DFT results

r2SCAN+rVV10 gives a short-circuited capacitor of tetragonal P42/nmc ZrO2(100) with N-terminated TiN(111) electrodes (8 cation planes thick, clamped to the polar phase's lattice, pseudocubic indices, fourfold axis in the plane along the polar phase's long axis, rock-salt TiN strained to fit the film, abrupt single-domain model, at the wider of its two interfaces) (remark: not checked against measurements; an electrode reconstructed; the film reconstructed here) an area-normalised count of contacts from film zirconium to electrode titanium of 13.8 per nm², a shortest Zr(film)–Ti(electrode) distance of 3.00 Å and an average length of interfacial contacts between Zr atoms of the film and Ti atoms of the electrode of 3.48 Å.